Computed values

reaction PbBr₃(g) → PbBr₂(g) + Br(g); CCSD(T)//ωB97X-D3(BJ) (remark: not checked against measurements); bond dissociation energy at 0 K 0.74 eV
reaction SnCl₂(C₂H₄)(g) → SnCl(C₂H₄)(g) + Cl(g); PBE0-D3(BJ)//ωB97X-D3(BJ) (remark: not checked against measurements); bond dissociation energy at 0 K 3.66 eV